DFT results

Calculations on P on C's site next to a vacancy of Si in 4H-SiC (space group P63mc) (4H polytype, charge -3, C3v symmetry) with DFT (r2SCAN) yield an average distance between the defect P atom and 3 neighboring Si atoms of 2.180 Å and a net spin magnetic moment of 0 μ_B.
Calculations on a silicon vacancy defect next to a phosphorus dopant on a germanium site in zincblende SiGe (space group #216) (atomically ordered alloy, C_3v-symmetric defect with q = +1) with PBEsol at r2SCAN's lattice yield a P–Si separation averaged over 3 neighbours of the defect's phosphorus atom (64-site supercell, single-k-point sampling) of 2.319 Å.